Computed values

According to B2GP-PLYP-D3(BJ)//ωB97X-D3(BJ), dissociative ionization of gas-phase WOCl$_2$ by electron impact to give WOCl⁺ + Cl + 2e⁻ (remark: not checked against measurements; a ground state's spin is unsure) has a thermochemical threshold energy at 0 K of 13.11 eV.
At the DFT-HSE06 level, F on O's site in HfZrO4 (space group Pc) (an ordered alloy, in its lowest form at each charge) (remark: not checked against measurements) shows a lowest principal value of the elastic dipole (positive if it expands the crystal) (charge -1, Fermi level at the valence band top) of 0.8 eV, a middle principal value of the elastic dipole (positive if it expands the crystal) (charge -1, Fermi level at the valence band top) of 6.0 eV and a highest principal value of the elastic dipole (positive if it expands the crystal) (charge -1, Fermi level at the valence band top) of 12.6 eV.
According to scalar-relativistic PBE0, a two-atom system of uncharged Br and Lu in free space (lowest-energy state found, classical scattering from the repulsive branch, as a function of c.m. collision energy) (remark: not checked against measurements) has a momentum-transfer cross section (at 100 eV) of 4.93 Å², a momentum-transfer cross section (at 300 eV) of 3.10 Å², a momentum-transfer cross section (at 1000 eV) of 1.72 Å² and a momentum-transfer cross section (at 3000 eV) of 0.963 Å².
At the r2SCAN+rVV10 level, the band of the torsion of OH bonded to Hf (mixed with the motion of the slab's own bonds; one mode per cell) at the reacting site before the step O-H* + MoO2Cl2 → O-MoO2Cl* + HCl on HfO$_2$(-111) (monoclinic, hydroxylated, terminal OH 2.3/nm², bridging OH 2.3/nm²) (computational cell 1.3 nm² in area) (remark: less sure, as it couples to atoms that were held) shows a share of the named motion in the band of 63 %.